First-principles data

MgZn2Te3 (Cc) by r2SCAN => compression modulus 45 GPa